Computed values

- free-standing HfO2 slab (parent phase: polar orthorhombic Pca21, orientation: (111), cation layers: 5), polarization along c, 1 Cl⁻ adsorbed on the positive surface and 1 H⁺ on the negative surface per 45 Å² cell: r²SCAN on r²SCAN+rVV10 geometries (remark: not checked against measurements) γ_surf (mean of both faces, relative to the crystal and free HCl at 0 K) 1.01 J m⁻², ΔE vs. bulk m-phase (P21/c) and free HCl at 0 K 345.7 meV per cation, bulk energy difference ΔE, parent phase minus monoclinic (P21/c) phase 61.7 meV per cation, formation energy per pair of surface charges from the clean film and HCl (negative when energetically favoured) -2.740 eV
- free-standing (112) slab of tetragonal (P42/nmc) ZrO2 with 8 cation layers, indices w.r.t. 3.6×3.6×5.2 Å cell, O swapped for 2 F on both sides, 3× per side per 37 Å²: LDA on r²SCAN+rVV10 geometries (remark: not checked against measurements; it may have no barrier to the lower form; only metastable) γ_surf (mean of both faces, relative to the crystal and free HF and H2O at 0 K) -1.15 J m⁻², energy measured from bulk monoclinic (P21/c) and reservoirs of free HF and H2O at 0 K -276.6 meV per cation, energy of the exchange reaction between the bare film and HF, evolving H2O, per O replaced by 2 F (negative if exothermic) -2.267 eV, abs. face-to-face vacuum-level offset 0.00 eV